Computed values

Formula & Space group & System & Theory & Result & expt. \\
\hline
Zr2Ir6B & Fm-3m & (111) surface & r2SCAN & WF 5.22 eV & - \\
tetragonal Nb5Ga2Sb (213) & I4/mcm, no. 140 & - & the study of adsorption in HSE06+D4 (starting from r²SCAN's structures) & ΔE_O* (HSE06+D4) -3.08 eV & - \\
tetradymite-type Bi2Te2Se & R-3m, no. 166 & - & optB88-vdW & ρ_calc 7.42 g/cm3; formation energy ΔE_cp relative to the most competing phases -10 meV per atom & density = 7.5 g/cm³ (kawazulite) \\
rhombohedral HfZrCN & R3m, no. 160 & - & r²SCAN+rVV10 & degree of elongation of the equilibrium particle shape 1; equilibrium morphology flatness 1.002; area fraction of the dominant facet family in the Wulff shape 99 %; surface energy weighted by Wulff facet area fractions 1.97 J m⁻²; formation energy of a 5-nanometer particle -1.380 eV atom⁻¹; equilibrium morphology sphericity 0.81 & - \\
tetragonal MgCdGe2P4 (103) & I-4, no. 82 & - & r2SCAN & surface energy 0.84 J m⁻² & - \\
AgSn2Sb3 & Cc & - & r2SCAN & E_f 0.03 eV atom⁻¹ & - \\
DyCu4Al8 & I4/mmm & - & revTPSS & ρ_calc 5.43 g/cm3; total density of states (TDOS) at E_F 0.26 per eV per atom & - \\
tetragonal Fe31IrPd32 & I4/mmm, no. 139 & - & r2SCAN & magnetic moment 1.72 μB/atom & - \\